When In6Ga2Bi(0 1 0) surface (space group C2/m) (9.4 Å film) is calculated with HISS (remark: doubtful), the density of states N(E) averaged over approximately EF ± 0.2 eV is 0.375 states/eV per atom.
We ran r2SCAN meta-GGA on Ta5Ru(1 1 0) surface (space group P4/mmm) (4.5 Å film) and found that its density of states N(E) averaged over approximately EF ± 0.2 eV is 1.196 states/eV per atom.
We ran r2SCAN meta-GGA on the (10-10) surface of Ru5Ir (space group P-62m) (12.1 Å film) and found that its density of states N(E) averaged over approximately EF ± 0.2 eV is 1.268 states/eV per atom.
When Ca2Au2Cu(1 0 0) surface (space group Immm) (6.3 Å film) is calculated with DFT (PBEsol) (remark: doubtful), the density of states N(E) averaged over approximately EF ± 0.2 eV is 0.541 states/eV per atom.
When Sr3IrN3(0001) surface (space group P6_3/m) (10.5 Å film) is calculated with SG4, the density of states N(E) averaged over approximately EF ± 0.2 eV is 0.819 states/eV per atom.
We ran DFT (PBEsol) on Sn4BiTe5 (space group I4/m) and found that its density of states N(E) averaged over approximately EF ± 0.2 eV is 0.441 states/eV per atom, its elastic stiffness constant C11 is 88.84 GPa, its elastic stiffness constant C12 is 36.07 GPa, its elastic stiffness constant C13 is 17.89 GPa, its elastic stiffness constant C33 is 108.6 GPa and its elastic stiffness constant C44 is -0.75 GPa.
We ran r2SCAN+SOC on the (11-20) surface of BaHfAs2 (space group R-3m) (10.0 Å film) and found that its density of states N(E) averaged over approximately EF ± 0.2 eV is 0.153 states/eV per atom.
We ran HSE06 hybrid DFT on CoNi4(1 1 0) surface (space group I4/m) (7.8 Å film) and found that its density of states N(E) averaged over approximately EF ± 0.2 eV is 0.296 states/eV per atom, its spin polarisation in the vicinity of the Fermi level is -14.46 % and its largest single-site spin moment (m_max) is 2.159 μB.
When In2Te(1 0 0) surface (space group Cmcm) (6.5 Å film) is calculated with HSE12s, the density of states N(E) averaged over approximately EF ± 0.2 eV is 0.304 states/eV per atom.
We ran DFT (PBEsol) on Zr4RuAlC2(11-20) surface (space group P-6m2) (4.9 Å film) and found that its density of states N(E) averaged over approximately EF ± 0.2 eV is 0.864 states/eV per atom.
We ran r2SCAN+rVV10 on the (110) surface of Ta3V (space group Fm-3m) (9.1 Å film) and found that its density of states N(E) averaged over approximately EF ± 0.2 eV is 1.342 states/eV per atom.
When Zr3C2N(10-10) surface (space group P-3m1) (5.7 Å film) is calculated with r2SCAN meta-GGA, the density of states N(E) averaged over approximately EF ± 0.2 eV is 0.590 states/eV per atom.
We ran r2SCAN meta-GGA on Mg5In2Sn2(0 0 1) surface (space group C2/m) (18.5 Å film) and found that its density of states N(E) averaged over approximately EF ± 0.2 eV is 0.346 states/eV per atom.
When YPt2Ga(11-20) surface (space group P6_3/mmc) (10.8 Å film) is calculated with BLYP, the density of states N(E) averaged over approximately EF ± 0.2 eV is 0.448 states/eV per atom.
We ran DFT (PBEsol) on Y3ScIn4(1 1 0) surface (space group P4/mmm) (7.7 Å film) and found that its density of states N(E) averaged over approximately EF ± 0.2 eV is 1.206 states/eV per atom.
We ran TASK on the (110) surface of TaCoCuAl (space group P4mm) (9.9 Å film) and found that its density of states N(E) averaged over approximately EF ± 0.2 eV is 0.528 states/eV per atom.
When Au3Ag4(0 1 0) surface (space group Immm) (4.1 Å film) is calculated with HSE06 hybrid DFT (remark: doubtful), the density of states N(E) averaged over approximately EF ± 0.2 eV is 0.285 states/eV per atom.
We ran r2SCAN+SOC on TiTa2Ru4Al (space group R-3m) and found that its density of states N(E) averaged over approximately EF ± 0.2 eV is 0.423 states/eV per atom.
We ran r2SCAN meta-GGA on the (110) surface of Fe5GaAl4 (space group P4/mmm) (6.0 Å film) and found that its density of states N(E) averaged over approximately EF ± 0.2 eV is 0.645 states/eV per atom, its spin polarisation in the vicinity of the Fermi level is -43.00 % and its largest single-site spin moment (m_max) is 2.824 μB.
When a (110) film of HfTiNbSn (about 12 Å thick) is calculated with rev-vdW-DF2, the density of states N(E) averaged over approximately EF ± 0.2 eV is 0.979 states/eV per atom.
We ran r2SCAN meta-GGA on YZr2Ga(1 1 0) surface (space group Cmcm) (8.3 Å film) and found that its density of states N(E) averaged over approximately EF ± 0.2 eV is 1.004 states/eV per atom.
We ran r2SCAN meta-GGA on NbV4Mn5(1 0 1) surface (space group P4/mmm) (11.3 Å film) and found that its density of states N(E) averaged over approximately EF ± 0.2 eV is 0.654 states/eV per atom.
We ran r2SCAN meta-GGA on Nb3V(1 1 0) surface (space group Fm-3m) (4.5 Å film) and found that its density of states N(E) averaged over approximately EF ± 0.2 eV is 1.394 states/eV per atom.
When the (100) surface of Sc5HfN4 (space group C2/m) (13.4 Å film) is calculated with DFT (PBEsol), the density of states N(E) averaged over approximately EF ± 0.2 eV is 0.473 states/eV per atom.